DFT results

The reaction 1/2 O2(g) → O(surface) on initially bare RuAl(110), after adsorbing 23.9 O per nm² (1.00 nm² cell) was studied in r2SCAN+rVV10 (remark: this method missed its lab check; a rebuilt layer, which a real surface needn't reach; r2SCAN+rVV10's magnetism here may be an artefact), where its average ΔE of reaction over the coverage range from zero to the present coverage equals -3.93 eV and its average reaction energy from 16.0 per nm² to this coverage equals -3.79 eV.
The reaction H(surface) + HBr(g) → Br(surface) + H2(g) on H-terminated Si(111) (one H per top Si atom) with 5.2 H per nm² replaced by Br (in-plane supercell area: 1.15 nm2) was studied in r2SCAN+rVV10 (remark: this method missed its lab check on metals), where its average ΔE of reaction over the coverage range from zero to the present coverage equals -0.89 eV and its average reaction energy from 2.6 per nm² to this coverage equals -0.83 eV.
The reaction HF(g) → HF(surface, split or whole) on hydroxylated anatase TiO2(001) at 4.7 terminal OH per 100 Å² after adsorbing 0.8 HF per 100 Å² (in-plane supercell area: 1.28 nm2) was studied in HSE06//r2SCAN+rVV10 (remark: not checked against measurements; a rebuilt layer, which a real surface needn't reach), where its average ΔE of reaction over the coverage range from zero to the present coverage equals -1.07 eV.
Within RPBE//r2SCAN+rVV10, the reaction OH(surface) + HF(g) → F(surface) + H2O(g) on Si0.5Ge0.5(100), with OH on each dimer's Si and H on its Ge, on alternate sides of the row, after replacing 0.8 OH per nm² by F (in-plane supercell area: 1.23 nm2) (remark: r2SCAN+rVV10 missed its lab check on metals; one random arrangement of the alloy) is found to have an average ΔE of reaction over the coverage range from zero to the present coverage of -0.44 eV.
Within r2SCAN+rVV10, the reaction 1/2 F2(g) → F(surface) on initially bare Mo(110), after adsorbing 7.2 F per nm² (0.84 nm² cell) (remark: this method missed its lab check) is found to have an average ΔE of reaction over the coverage range from zero to the present coverage of -4.38 eV and an average reaction energy from 4.8 per nm² to this coverage of -4.42 eV.
The reaction 1/2 O2(g) → O(surface) on O-adsorbed monolayer MoS2 at a coverage of 2.9 O nm⁻² (in-plane supercell area: 1.40 nm2) was studied in HSE06//r2SCAN+rVV10 (remark: not checked against measurements; this coverage is unstable against its neighbours, or a lower structure was missed), where its average ΔE of reaction over the coverage range from zero to the present coverage equals -0.30 eV and its average reaction energy from 0.7 per nm² to this coverage equals -0.28 eV.
Within r2SCAN+rVV10, the reaction HCl(g) → Cl(surface) + 1/2 H2(g) on (010) surface of NiSi (indexed in Pnma with b as the shortest axis), initially clean, following adsorption of 10.6 chlorine atoms per nm² (in-plane supercell area: 1.13 nm2) (remark: not checked against measurements; a rebuilt layer, which a real surface needn't reach; the starting surface has a lower form) is found to have an average ΔE of reaction over the coverage range from zero to the present coverage of -1.11 eV.
Within rev-vdW-DF2//r2SCAN+rVV10, the reaction HBr(g) → HBr(surface, split or whole) on initially clean m-HfO2(001) with 0.9 HBr/nm² adsorbed (rearranged structure) (in-plane supercell area: 1.05 nm2) (remark: not checked against measurements) is found to have an average ΔE of reaction over the coverage range from zero to the present coverage of -2.63 eV.
Within RPBE//r2SCAN+rVV10, the reaction O(surface) + F2(g) → 2 F(surface) + 1/2 O2(g) on initially bare bixbyite In2O3(111), after replacing 6.8 O per nm² by 2 F each (1.78 nm² cell) (remark: not checked against measurements; a rebuilt layer, which a real surface needn't reach) is found to have an average ΔE of reaction over the coverage range from zero to the present coverage of -4.06 eV.
Within r2SCAN+rVV10, the reaction H(g) → H(surface) on H/Ru(0001) with 15.9 H atoms nm⁻² adsorbed on the originally clean surface (in-plane supercell area: 0.76 nm2) (remark: this method missed its lab check) is found to have an average ΔE of reaction over the coverage range from zero to the present coverage of -3.00 eV.
The reaction O(surface) + 2 HF(g) → 2 F(surface) + H2O(g) on F-substituted a-InGaZnO4 (initially bare, 3.4 O nm⁻² replaced, 2 F for each) (in-plane supercell area: 1.16 nm2) was studied in RPBE//r2SCAN+rVV10 (remark: not checked against measurements; a rebuilt layer, which a real surface needn't reach; one patch of a glass that a learned potential made), where its average ΔE of reaction over the coverage range from zero to the present coverage equals -1.40 eV and its average reaction energy from 1.7 per nm² to this coverage equals -1.38 eV.
The reaction Br(g) → Br(surface) on Br/NiAl(110) with 8.7 Br atoms nm⁻² adsorbed on the originally clean surface (in-plane supercell area: 0.92 nm2) was studied in r2SCAN+rVV10 (remark: this method missed its lab check), where its average ΔE of reaction over the coverage range from zero to the present coverage equals -3.07 eV.